Computed values

## Fe2Co3Ni2 (C2/m), (100) surface, 11.5 Å film
DFT (PBEsol) results
net spin moment: 1.66 Bohr magnetons per atom

## NiV2O6 (Amm2), (0 1 0) facet, 8.0 Å thin film
HSE06 hybrid DFT results
net spin moment: 0.22 Bohr magnetons per atom

## PrCd2, (10-10)-oriented film, ~9 Å thick, outermost Cd replaced by Pb
HSE06 hybrid DFT results
net spin moment: 0.81 Bohr magnetons per atom

## UPAs (P4/nmm), (1 0 0) facet, 7.6 Å thin film
r2SCAN meta-GGA results
net spin moment: 0.47 Bohr magnetons per atom

## Fe5Sn (C2/m), (1 1 0) facet, 14.2 Å thin film
HSE12s results
net spin moment: 2.50 Bohr magnetons per atom

## Heusler MnRu2Ga (Fm-3m), (110) surface, 6.3 Å film
DFT (PBEsol) results
remark: not the ground state
net spin moment: 0.68 Bohr magnetons per atom

## Sr2CoPtO6 (I4/m), (100) surface, 5.2 Å film
DFT (PBEsol) results
net spin moment: 0.29 Bohr magnetons per atom

## Mn2AlSi (I4/mmm), (1 0 0) facet, 7.5 Å thin film
HSE06 hybrid DFT results
net spin moment: 1.74 Bohr magnetons per atom

## RuNi5 (Pmmn), (0 1 0) facet, 3.7 Å thin film
r2SCAN+rVV10 results
net spin moment: 1.05 Bohr magnetons per atom

## ScCoPt2 (P4/mmm)
DFT (PBEsol) results
net spin moment: 0.40 Bohr magnetons per atom

## TiMn2O6 (P-31m)
GAM results
remark: not the ground state
net spin moment: 0.67 Bohr magnetons per atom

## LaFe2Si, (11-20)-oriented film, thickness: approx. 8 Å, indexing: ordered cell, substitution: Mn for outermost Fe
HSE12s results
net spin moment: 1.59 Bohr magnetons per atom